compound; symmetry; case; theory; remark; result
a single Rh adatom at a B step (with a triangular microfacet), with Sn in every second site of its edge, of Rh(111); -; -; transition-state theory on RPBE with PBEsol's prefactor; "the same calculation in r2SCAN+rVV10 missed its lab check on barriers; the adatom is metastable, as it's lower once it enters or rearranges the surface; the added element's arrangement is assumed; the prefactor is assumed, and may be tenfold off; only a scale, as the barrier is under 3 kT"; "step-edge exchange rate per path for adatom descent at 100 °C 1.2e+11 s⁻¹; step-edge exchange rate per path for adatom descent at 250 °C 2.8e+11 s⁻¹; step-edge exchange rate per path for adatom descent at 400 °C 4.4e+11 s⁻¹"
H2S adsorbed on α-cristobalite SiO2(101) with 4.9 NH2 per nm²; -; coverage 0.61 per nm², intact; rev-vdW-DF2//r²SCAN+rVV10; "not checked against measurements; the surface is metastable, as it has a lower form"; E_ads (negative for stable adsorption) -0.41 eV
HfO2 (T phase, P42/nmc symmetry); -; clamped to the polar phase's (001) plane at -3% biaxial strain, in its own lowest orientation; LDA; not checked against measurements; "shortest pseudocubic lattice parameter 4.828 Å; length of the middle pseudocubic axis 5.027 Å; max(apc, bpc, cpc) 5.149 Å"
O-vacancy center near the dielectric/semiconductor interface of HfO2/SiO2/s-Si0.75Ge0.25(001) (strained to Si); -; 2.6 Å into the amorphous SiO2 from interface 1, the upper (001) face of Si0.75Ge0.25 against SiO2, total charge +1, reaction: among the atoms of Si-H-Si, a step that breaks Si-H and forms O-H; HSE06; "one path at one site in one model; a more direct path may be much lower; not checked against measurements"; "Ea,fwd 2.52 eV; Ea,rev 1.37 eV"
tetragonal ZrO2; -; substitutional As on the O site; r²SCAN with HSE06 band edges; "the host's gap may be too narrow; this method missed its lab check"; "(+/-) thermodynamic transition level above the valence band edge 3.62 eV; (+/-) thermodynamic transition level below the conduction band edge 2.09 eV"
(CH3)2NNH2(a) → N(CH3)2(a) + NH2(a) on the iridium (111) surface; -; -; harmonic transition-state theory on rev-vdW-DF2; this method missed its lab check on barriers; "lg(k_fwd/s⁻¹) at 200 °C 11.5; lg(k_fwd/s⁻¹) at 300 °C 11.8; lg(k_fwd/s⁻¹) at 400 °C 12.0; log10 of the reverse reaction rate per site in s⁻¹ at unit coverages and 300 °C 3.3; log10 of the reactive uptake coefficient per gas-surface collision at T = 300 °C 0.0"
amorphous In-Ga-Zn-O (In:Ga:Zn = 1:3:2); -; "O atom (bonded to 1 In, 2 Ga and 1 Zn; 3.82 Å from the defect) at interstitial H (charge +1; as a hydroxyl; nearest metals Ga at 2.4 Å, Zn at 2.6 Å, In at 2.6 Å, Ga at 2.7 Å and Zn at 2.9 Å)"; LAK on r²SCAN geometries; "such values missed their lab check; a learned potential made the glass"; ¹⁷O quadrupole coupling constant (C_Q) -1.90 MHz
gas-phase OH⁺ formation via e⁻ + CoF(OH) → CoF + OH⁺ + 2e⁻; -; -; CCSD(T)//ωB97X-D3(BJ); "not checked against measurements; a ground state's spin is unsure"; 0 K thermochemical threshold energy 17.36 eV
amorphous indium-gallium oxide (3:1 In:Ga); -; "Ga atom (bonded to 5 O; 3.84 Å from the defect) at an O vacancy (charge +2; the missing O was bonded to 3 In and 1 Ga; nearest metals Ga at 1.9 Å, In at 2.3 Å, In at 2.5 Å, In at 2.5 Å and In at 3.4 Å)"; LAK on r²SCAN geometries; "such values missed their lab check; a learned potential made the glass; includes a lasting rearrangement of the glass"; NQCC C_Q for Ga-71 17.5 MHz
slab of Si0.5Ge0.5(100)-(2×1) with each dimer atom's dangling bond saturated by one H and a further 3.3 O atoms adsorbed per nm²; -; 1.23 nm² cell; r²SCAN+rVV10; "a rebuilt layer, which a real surface needn't reach; one random arrangement of the alloy; this method missed its lab check on level shifts"; "HOMO level of the slab relative to vacuum -5.10 eV; vacuum-aligned CBM energy of the slab -3.52 eV"
Gd- and Ta-codoped o-Hf0.5Zr0.5O2 (Pca2₁), Gd at 3.12% and Ta at 3.12% of the cation sublattice; -; stress-free, one quasi-random Hf15Zr15GdTaO64 cell, single domain, axis 1 the long one and 3 along the polarization as counted from fluorite; HSE06; not checked against measurements; "C44 93 GPa; C55 84 GPa; C66 126 GPa"
amorphous indium-gallium oxide (1:5 In:Ga); -; "Ga atom (neighbours O at 1.84, 1.88, 1.89, 2.00 and 2.24 Å; nearest metal Ga at 2.92 Å; 2.05 Å from the defect) at an O vacancy (charge +1; the missing O was bonded to 2 In and 2 Ga; nearest metals Ga at 2.1 Å, In at 2.2 Å, In at 2.2 Å, Ga at 2.6 Å and Ga at 3.1 Å)"; r2SCAN; "not checked against measurements; a learned potential made the glass; this method's Ga and In couplings were 30 to 70% too small in two measured radicals; the isotropic part lacks core polarization; this form is never the stable one in HSE06"; "A_iso(⁶⁹Ga) 102 MHz; smallest-magnitude ⁶⁹Ga A-tensor principal value 94.0 MHz; intermediate-magnitude principal component of the gallium-69 hyperfine interaction 96.0 MHz; principal value of A(⁶⁹Ga) with the largest magnitude 116 MHz"
Ir_Ti in a-Ti38B25N37; -; mean over sites; r2SCAN; a learned potential made the glass; "QB(Ir) -0.03 e; VB(Ir) 17.8 Å³; local magnetic moment of Ir 0.0 μB; d_min(Ir–X), X = any neighbouring atom 2.04 Å"
bare (111) facet of bixbyite-structured In2O3; -; ligand transfer O* + COF2 → O-COF* + F*, which hands F to a top In atom (originally bonded to 5 O), 1.78 nm² cell; r²SCAN+rVV10; -; "equilibrium length of the newly formed F-In bond in the optimized product structure 2.01 Å; equilibrium length of the newly formed C-O bond in the optimized product structure 1.31 Å"
monoclinic (P21/c) HfO2 with La on 12.5% of the cation sites and compensating vacancies on 3.12% of the O sites; -; clamped to the polar phase's (111) plane at +2% biaxial strain, in its own lowest orientation, one quasi-random Hf28La4O62 cell; r²SCAN+rVV10; not checked against measurements; "shortest pseudocubic lattice parameter 5.042 Å; length of the middle pseudocubic axis 5.179 Å; max(apc, bpc, cpc) 5.341 Å"
uncovered (0001) face of cobalt; -; "surface Co atom (bonded to 9 Co, and to Cl of the adsorbate; level with the adsorbate-free surface's top heavy atom; one of 3 alike) beside reacted MoO2Cl2 (split into ClMoO2 (on Co) and Cl (on Co)), coverage 1.19 per nm²"; r²SCAN ΔSCF on r²SCAN+rVV10 geometries; "its lab check passed, but had no case like this; other products may be lower; about the mean of a spin-split line"; "Co 2p3/2 core-level shift with respect to the substrate line -0.15 eV; initial-state part of BE(Co 2p3/2) − BE(substrate Co 2p3/2) -0.13 eV; final-state contribution to the Co 2p3/2 core-level shift relative to the substrate peak -0.02 eV"
gaseous Ge(O)Me⁺; -; singlet, cation of: methyloxogermanium; ωB97X-D3(BJ); -; "q_Hirshfeld(Ge) 0.96 e; q_Hirshfeld(O) -0.26 e; Hirshfeld charge on the CH₃ ligand 0.30 e"
V_Mo with a neighbouring H adatom in free-standing 1L 2H-MoS2; -; -; dielectric-dependent range-separated hybrid r²SCAN; -; "equilibrium charge state at midgap 0.00 e; upper limit of the stable charge-state range 1 e; lowest stable charge state -2 e"
intermediate formed during Si–O scission of Si(OH)F2-OSiH3 (SiO2 model cluster) by HF2⁻ in water; -; "no further explicit waters, etchant at 1 mol/L, associative path; at this point: adduct"; ωB97M-V/SMD//B3LYP-D4; -; "Si-O Wiberg bond order (bond to the leaving group) 0.68; intrinsic atomic orbital (IAO) charge on the Si center 2.01 e; partial charge on the leaving oxygen from intrinsic atomic orbital analysis -1.03 e"
C; Fd-3m; O on C's site, charge -1, spin 1/2, about Cs symmetry, nucleus: C with 4 C at 1.47 to 1.55 Å, 1.47 Å from the atom with the most spin, mean of 2 alike; r²SCAN on HSE06 geometries; in a test radical the isotropic part was over 25% off the all-electron value; "¹³C isotropic hyperfine parameter a_iso -24.5 MHz; b(¹³C) (where A∥ = a + 2b) 1.06 MHz"
interstitial O at the coincidence interface of Si-terminated CoSi2(111) with Si-terminated 3C-SiC(111); -; most stable site, one solute atom per 1.10 nm², matched at 9:13 surface cells, rotated by 13.9°, SiC strained by 1.5% and 1.5%; r2SCAN; an idealized interface, with no sites tried inside the SiC; "smallest O-Si spacing around the O solute 1.63 Å; smallest O-Co spacing around the O solute 2.01 Å; Bader charge on the O solute atom -1.66 e; Hirshfeld magnetic moment on the O solute atom 0.00 μB; Voronoi volume VV of solute O 11.6 Å³"
the gas-phase reaction Ti(NEt2)4 → Ti(NHEt)(NEt2)3 + C2H4; -; -; ωB97M(2)//PBE0-D3(BJ); not checked against measurements; enthalpy of activation at 298 K (one step) 260.5 kJ mol⁻¹
initially bare wurtzite ZnO(10-10) with 1.5 O per 100 Å² each replaced by 2 Cl; -; 1.34 nm² cell; r²SCAN+rVV10; -; shift of the vacuum level from the unmodified surface, relative to the potential deep in the slab 0.53 eV
crystalline Ge(001) with a nitrided GeO2 overlayer; -; "Ge atom (bonded to 1 H at 1.52 Å and 3 Ge at 2.41 to 2.44 Å; 0.9 Å into the Ge from the interface) in a stack"; HSE06 ΔSCF; "atoms' shifts narrowly missed their lab check; one small model of the interface"; EB − ⟨EB⟩ for Ge 2p (average taken inside the Ge layer) -0.05 eV